{"formula": "HgMg2SeTe2", "sg": "No. 156", "xc": "GW (G₀W₀@PBE)", "calculated band gap [eV]": 0.89}
{"formula": "ordered Sn0.2Si0.8C", "sg": "No. 44", "case": "-0.5% biaxial strain in the (001) plane", "xc": "PBEsol", "calculated band gap [eV]": 0.74}
{"formula": "In8Se7S", "sg": "P3m1", "xc": "HSE06@PBE", "calculated band gap [eV]": 0.87}
{"formula": "HgGaS2", "sg": "No. 187", "xc": "LDA", "calculated band gap [eV]": 0.00}
{"formula": "NbPt2Si3", "sg": "No. 26", "xc": "LDA", "calculated band gap [eV]": 0.00}
{"formula": "SnSc2Te4", "sg": "No. 166", "xc": "HSE06", "calculated band gap [eV]": 0.82}
{"formula": "Zn2Al2O5", "sg": "P63/mmc", "xc": "PBEsol", "calculated band gap [eV]": 2.07}
{"formula": "YCuOTe", "sg": "No. 25", "xc": "PBE", "calculated band gap [eV]": 0.00}